Ta2FeMg2O8 (space group C2/c) by r2SCAN+U → n(Fe 3d) per atom summed over filled states 6.1, centroid of the occupied Fe 3d PDOS (E_VBM = 0) -3.31 eV, n(Ta 5d) per atom summed over filled states 2.4, centroid of the occupied Ta 5d PDOS (E_VBM = 0) -5.48 eV, n(O 2p) per atom summed over filled states 5.1, centroid of the occupied O 2p PDOS (E_VBM = 0) -4.19 eV